DFT results

We ran r2SCAN on rhombohedral Au2InSb (R-3m) and found that its per-atom electron population of the occupied Au(5d) states is 9.6, its centre of gravity of the occupied Au 5d states with respect to the Fermi energy is -4.75 eV, its per-atom electron population of the occupied In(5s) states is 1.5, its centre of gravity of the occupied In 5s states with respect to the Fermi energy is -5.19 eV, its per-atom electron population of the occupied In(5p) states is 1.9 and its centre of gravity of the occupied In 5p states with respect to the Fermi energy is -3.58 eV.

We ran r2SCAN+U on Mn6O11F (Cm) and found that its per-atom electron population of the occupied Mn(3d) states is 4.8, its mean energy of the filled manganese 3d states measured from the valence band edge is -4.93 eV, its per-atom electron population of the occupied O(2p) states is 4.9, its mean energy of the filled oxygen 2p states measured from the valence band edge is -4.03 eV, its per-atom electron population of the occupied F(2p) states is 5.6 and its mean energy of the filled fluorine 2p states measured from the valence band edge is -6.51 eV.

We ran r2SCAN on orthorhombic Y2CuSi3 (Imm2) and found that its per-atom electron population of the occupied Y(4d) states is 2.3, its centre of gravity of the occupied Y 4d states with respect to the Fermi energy is -2.52 eV, its per-atom electron population of the occupied Cu(3d) states is 9.7, its centre of gravity of the occupied Cu 3d states with respect to the Fermi energy is -3.82 eV, its per-atom electron population of the occupied Si(3p) states is 3.0 and its centre of gravity of the occupied Si 3p states with respect to the Fermi energy is -3.61 eV.

When monoclinic Ni2Pt6Ge (C2/m) is calculated with r2SCAN, the per-atom electron population of the occupied Ge(4p) states is 2.8 and the centre of gravity of the occupied Ge 4p states with respect to the Fermi energy is -5.43 eV.

When Ag2HgGeS4 (I-42m) is calculated with r2SCAN, the per-atom electron population of the occupied Ag(4d) states is 9.8, the mean energy of the filled silver 4d states measured from the valence band edge is -3.08 eV, the per-atom electron population of the occupied Hg(5d) states is 10, the mean energy of the filled mercury 5d states measured from the valence band edge is -6.76 eV, the per-atom electron population of the occupied Ge(4s) states is 1.2 and the mean energy of the filled germanium 4s states measured from the valence band edge is -10.62 eV.

When tetragonal Ni2W(CN)8 (I4/mcm) is calculated with r2SCAN, the per-atom electron population of the occupied Ni(3d) states is 8.4, the mean energy of the filled nickel 3d states measured from the valence band edge is -2.14 eV, the per-atom electron population of the occupied W(5d) states is 4.7, the mean energy of the filled tungsten 5d states measured from the valence band edge is -4.64 eV, the per-atom electron population of the occupied C(2p) states is 2.4 and the mean energy of the filled carbon 2p states measured from the valence band edge is -4.88 eV.

When Ba2Cu4Te4O11Cl4 (P-1) is calculated with r2SCAN+U, the per-atom electron population of the occupied Te(5p) states is 1.9, the mean energy of the filled tellurium 5p states measured from the valence band edge is -5.20 eV, the per-atom electron population of the occupied Cl(3p) states is 5.6, the mean energy of the filled chlorine 3p states measured from the valence band edge is -2.91 eV, the per-atom electron population of the occupied O(2p) states is 5.1 and the mean energy of the filled oxygen 2p states measured from the valence band edge is -3.70 eV.

We ran r2SCAN on orthorhombic Sc3NiB7 (Cmcm) and found that its per-atom electron population of the occupied Sc(3d) states is 1.9, its centre of gravity of the occupied Sc 3d states with respect to the Fermi energy is -2.73 eV, its per-atom electron population of the occupied Ni(3d) states is 8.6, its centre of gravity of the occupied Ni 3d states with respect to the Fermi energy is -3.25 eV, its per-atom electron population of the occupied B(2p) states is 2.6 and its centre of gravity of the occupied B 2p states with respect to the Fermi energy is -4.43 eV.

When orthorhombic YAgGa (Imm2) is calculated with r2SCAN, the per-atom electron population of the occupied Ga(4p) states is 2.6 and the centre of gravity of the occupied Ga 4p states with respect to the Fermi energy is -2.34 eV.

When tetragonal HfCoRu2B (P4/mmm) is calculated with r2SCAN, the per-atom electron population of the occupied Hf(5d) states is 2.7, the centre of gravity of the occupied Hf 5d states with respect to the Fermi energy is -2.80 eV, the per-atom electron population of the occupied Co(3d) states is 7.7, the centre of gravity of the occupied Co 3d states with respect to the Fermi energy is -2.42 eV, the per-atom electron population of the occupied Ru(4d) states is 7.3 and the centre of gravity of the occupied Ru 4d states with respect to the Fermi energy is -2.77 eV.

When tetragonal BaZn2Sn2 (P4/nmm) is calculated with r2SCAN, the per-atom electron population of the occupied Ba(5p) states is 6.0, the centre of gravity of the occupied Ba 5p states with respect to the Fermi energy is -13.94 eV, the per-atom electron population of the occupied Zn(3d) states is 10, the centre of gravity of the occupied Zn 3d states with respect to the Fermi energy is -7.65 eV, the per-atom electron population of the occupied Sn(5s) states is 1.7 and the centre of gravity of the occupied Sn 5s states with respect to the Fermi energy is -7.39 eV.

We ran r2SCAN on tetragonal La2Pt4Ge3Si (P-4m2) and found that its per-atom electron population of the occupied Ge(4s) states is 1.4, its centre of gravity of the occupied Ge 4s states with respect to the Fermi energy is -9.28 eV, its per-atom electron population of the occupied Ge(4p) states is 2.8, its centre of gravity of the occupied Ge 4p states with respect to the Fermi energy is -3.81 eV, its per-atom electron population of the occupied Si(3p) states is 2.7 and its centre of gravity of the occupied Si 3p states with respect to the Fermi energy is -3.78 eV.

We ran r2SCAN on orthorhombic magnesium phosphate hydroxide (Mg2(PO4)(OH)) (Pnma) and found that its per-atom electron population of the occupied H(1s) states is 0.3, its mean energy of the filled hydrogen 1s states measured from the valence band edge is -4.82 eV, its per-atom electron population of the occupied P(3p) states is 1.0, its mean energy of the filled phosphorus 3p states measured from the valence band edge is -4.79 eV, its per-atom electron population of the occupied O(2p) states is 5.2 and its mean energy of the filled oxygen 2p states measured from the valence band edge is -2.45 eV.

When Ca4MgZnIn2 (R-3m) is calculated with r2SCAN, the per-atom electron population of the occupied Zn(3d) states is 10, the centre of gravity of the occupied Zn 3d states with respect to the Fermi energy is -7.23 eV, the per-atom electron population of the occupied In(5s) states is 1.6, the centre of gravity of the occupied In 5s states with respect to the Fermi energy is -5.24 eV, the per-atom electron population of the occupied In(5p) states is 3.7 and the centre of gravity of the occupied In 5p states with respect to the Fermi energy is -1.23 eV.

When triclinic C14H14AgClN4O4 (P-1) is calculated with r2SCAN+rVV10, the per-atom electron population of the occupied N(2p) states is 3.3, the mean energy of the filled nitrogen 2p states measured from the valence band edge is -5.32 eV, the per-atom electron population of the occupied H(1s) states is 0.7, the mean energy of the filled hydrogen 1s states measured from the valence band edge is -6.40 eV, the per-atom electron population of the occupied Cl(3p) states is 1.4 and the mean energy of the filled chlorine 3p states measured from the valence band edge is -8.52 eV.

When monoclinic ZnZr2F11 (C2/c) is calculated with r2SCAN, the per-atom electron population of the occupied Zn(3d) states is 9.9, the mean energy of the filled zinc 3d states measured from the valence band edge is -2.13 eV, the per-atom electron population of the occupied Zr(4d) states is 1.4, the mean energy of the filled zirconium 4d states measured from the valence band edge is -3.38 eV, the per-atom electron population of the occupied F(2p) states is 5.5 and the mean energy of the filled fluorine 2p states measured from the valence band edge is -2.22 eV.

When Tl3La2MnS6 (C2/m) is calculated with r2SCAN+rVV10, the per-atom electron population of the occupied Mn(3d) states is 5.2, the mean energy of the filled manganese 3d states measured from the valence band edge is -3.39 eV, the per-atom electron population of the occupied S(3p) states is 4.7 and the mean energy of the filled sulfur 3p states measured from the valence band edge is -2.49 eV.

When AgIrSbO6 (P-31c) is calculated with r2SCAN, the per-atom electron population of the occupied Sb(5p) states is 1.0, the centre of gravity of the occupied Sb 5p states with respect to the Fermi energy is -5.82 eV, the per-atom electron population of the occupied O(2p) states is 4.9 and the centre of gravity of the occupied O 2p states with respect to the Fermi energy is -3.95 eV.

When trigonal AlPaVO6 (P312) is calculated with r2SCAN, the per-atom electron population of the occupied V(3d) states is 2.9, the mean energy of the filled vanadium 3d states measured from the valence band edge is -3.91 eV, the per-atom electron population of the occupied O(2p) states is 4.8 and the mean energy of the filled oxygen 2p states measured from the valence band edge is -4.15 eV.

We ran r2SCAN on monoclinic K3Na2AgF9 (C2/m) and found that its per-atom electron population of the occupied K(3p) states is 6.0, its centre of gravity of the occupied K 3p states with respect to the Fermi energy is -10.46 eV, its per-atom electron population of the occupied Ag(4d) states is 8.7, its centre of gravity of the occupied Ag 4d states with respect to the Fermi energy is -5.02 eV, its per-atom electron population of the occupied F(2p) states is 5.7 and its centre of gravity of the occupied F 2p states with respect to the Fermi energy is -2.08 eV.

When tetragonal YCu4Si3 (P4/mmm) is calculated with r2SCAN, the per-atom electron population of the occupied Y(4d) states is 2.3, the centre of gravity of the occupied Y 4d states with respect to the Fermi energy is -2.87 eV, the per-atom electron population of the occupied Cu(3d) states is 9.7, the centre of gravity of the occupied Cu 3d states with respect to the Fermi energy is -3.66 eV, the per-atom electron population of the occupied Si(3p) states is 3.3 and the centre of gravity of the occupied Si 3p states with respect to the Fermi energy is -3.64 eV.

We ran r2SCAN on Ir5BeGa4 (P4/mmm) and found that its per-atom electron population of the occupied Ir(5d) states is 8.1, its centre of gravity of the occupied Ir 5d states with respect to the Fermi energy is -3.54 eV, its per-atom electron population of the occupied Ga(4s) states is 1.0, its centre of gravity of the occupied Ga 4s states with respect to the Fermi energy is -8.76 eV, its per-atom electron population of the occupied Ga(4p) states is 2.1 and its centre of gravity of the occupied Ga 4p states with respect to the Fermi energy is -5.58 eV.

When HfZr3Mo8 (R3m) is calculated with r2SCAN, the per-atom electron population of the occupied Hf(5d) states is 2.8, the centre of gravity of the occupied Hf 5d states with respect to the Fermi energy is -1.73 eV, the per-atom electron population of the occupied Zr(4d) states is 2.9, the centre of gravity of the occupied Zr 4d states with respect to the Fermi energy is -1.69 eV, the per-atom electron population of the occupied Mo(4d) states is 5.2 and the centre of gravity of the occupied Mo 4d states with respect to the Fermi energy is -2.28 eV.

We ran r2SCAN on orthorhombic ZnWO3F2 (Cmcm) and found that its per-atom electron population of the occupied Zn(3d) states is 9.9, its mean energy of the filled zinc 3d states measured from the valence band edge is -3.63 eV, its per-atom electron population of the occupied W(5d) states is 3.0, its mean energy of the filled tungsten 5d states measured from the valence band edge is -4.01 eV, its per-atom electron population of the occupied O(2p) states is 4.8 and its mean energy of the filled oxygen 2p states measured from the valence band edge is -2.27 eV.

When BaAg2AsTe4 (I222) is calculated with r2SCAN+rVV10, the per-atom electron population of the occupied Ag(4d) states is 9.9, the centre of gravity of the occupied Ag 4d states with respect to the Fermi energy is -4.37 eV, the per-atom electron population of the occupied Ba(5p) states is 6.0, the centre of gravity of the occupied Ba 5p states with respect to the Fermi energy is -13.69 eV, the per-atom electron population of the occupied As(4s) states is 1.8 and the centre of gravity of the occupied As 4s states with respect to the Fermi energy is -11.54 eV.

When orthorhombic TiCuGa (Immm) is calculated with r2SCAN, the per-atom electron population of the occupied Ga(4p) states is 2.7 and the centre of gravity of the occupied Ga 4p states with respect to the Fermi energy is -3.25 eV.

We ran r2SCAN on orthorhombic Cu4AuGa2 (Immm) and found that its per-atom electron population of the occupied Cu(3d) states is 9.7, its centre of gravity of the occupied Cu 3d states with respect to the Fermi energy is -3.21 eV, its per-atom electron population of the occupied Au(5d) states is 9.6, its centre of gravity of the occupied Au 5d states with respect to the Fermi energy is -5.01 eV, its per-atom electron population of the occupied Ga(4s) states is 1.3 and its centre of gravity of the occupied Ga 4s states with respect to the Fermi energy is -6.77 eV.

When tetragonal Rb2FeSbF6 (I4/mmm) is calculated with r2SCAN+U, the per-atom electron population of the occupied Rb(4p) states is 6.0, the mean energy of the filled rubidium 4p states measured from the valence band edge is -11.29 eV, the per-atom electron population of the occupied Fe(3d) states is 6.1, the mean energy of the filled iron 3d states measured from the valence band edge is -3.28 eV, the per-atom electron population of the occupied Sb(5s) states is 1.8 and the mean energy of the filled antimony 5s states measured from the valence band edge is -7.49 eV.

We ran r2SCAN on monoclinic La3Cu4Au2 (C2/m) and found that its per-atom electron population of the occupied La(5d) states is 2.3, its centre of gravity of the occupied La 5d states with respect to the Fermi energy is -2.41 eV, its per-atom electron population of the occupied La(4f) states is 0.2, its centre of gravity of the occupied La 4f states with respect to the Fermi energy is -2.08 eV, its per-atom electron population of the occupied Cu(3d) states is 9.7 and its centre of gravity of the occupied Cu 3d states with respect to the Fermi energy is -2.98 eV.

We ran r2SCAN on magnesium scandium sulfide thiospinel and found that its per-atom electron population of the occupied Sc(3d) states is 1.6, its per-atom electron population of the occupied S(3p) states is 5.0 and its mean energy of the filled sulfur 3p states measured from the valence band edge is -1.96 eV.

When monoclinic Ti8Sn2Te (C2/m) is calculated with r2SCAN, the per-atom electron population of the occupied Ti(3d) states is 3.0, the centre of gravity of the occupied Ti 3d states with respect to the Fermi energy is -1.36 eV, the per-atom electron population of the occupied Sn(5s) states is 1.4, the centre of gravity of the occupied Sn 5s states with respect to the Fermi energy is -8.23 eV, the per-atom electron population of the occupied Sn(5p) states is 3.3 and the centre of gravity of the occupied Sn 5p states with respect to the Fermi energy is -3.06 eV.

We ran r2SCAN on ScPt3Ga2 (P63/mmc) and found that its per-atom electron population of the occupied Ga(4p) states is 2.3 and its centre of gravity of the occupied Ga 4p states with respect to the Fermi energy is -4.33 eV.